DFT results

trigonal Ta2NbCo9 (P-3m1) / DFT (r2SCAN) / shear modulus of elasticity 90 GPa / Young's modulus 242 GPa
trigonal ZrMn2Ir3 (P-3m1) / DFT (r2SCAN) / net magnetic moment μ 0.05 μB per atom
monoclinic BiRh3S6 (C2/m) / r2SCAN+rVV10 / ΔHf -0.57 eV atom⁻¹
monoclinic Ti3NbAs5 (Cc) / r2SCAN+rVV10 / computed bandgap 0.00 eV
Ti2TaVN6 (Cmcm) / DFT (r2SCAN) / ΔHf -1.16 eV atom⁻¹
rhombohedral LaMoN3 (R-3) / DFT (r2SCAN) / ΔHf -0.91 eV atom⁻¹
orthorhombic Mn3Ag (Cmcm) / DFT (r2SCAN) / ΔHf 0.08 eV atom⁻¹
cubic HfTi7 (Im-3m) / DFT (r2SCAN) / volumetric mass density 5.82 g cm⁻³ / formation energy with respect to competing phases 105 meV/atom / E_coh 4.80 eV atom⁻¹ / DOS at the Fermi level 1.05 per eV per atom
orthorhombic Cs3Ba2SrBi3 (Amm2) / r2SCAN+rVV10 / volumetric mass density 5.41 g cm⁻³ / formation energy with respect to competing phases 102 meV/atom / E_coh 2.64 eV atom⁻¹
orthorhombic WSb2F (Pmmn) / r2SCAN+rVV10 / ΔHf -0.54 eV atom⁻¹
tetragonal Li4Mn8Fe3AlO16 (P-4m2) / hybrid DFT (HSE06) / ΔHf -2.02 eV atom⁻¹
monoclinic CuSnOF7 (Pc) / r2SCAN+rVV10 / net magnetic moment μ 0.00 μB per atom
monoclinic PtGa2SiS6 (P2_1/c) / r2SCAN+rVV10 / computed Eg (direct) 1.82 eV
monoclinic Ti2TcO6 (P2_1/c) / DFT (r2SCAN) / shear modulus of elasticity 98 GPa / Young's modulus 258 GPa
rhombohedral Rb3Ag3Bi2 (R-3m) / hybrid DFT (HSE06) / computed Eg (direct) 1.82 eV / computed SOC-corrected band gap 1.31 eV
orthorhombic Cs2Ag2PaTe4 (C222) / derived from the RPA on the spins' coupling (on r2SCAN+U's orbitals) (remark: too small to rank the orders) / RPA stabilisation of the most favourable antiparallel state with respect to the ferromagnet 0.0 meV per magnetic atom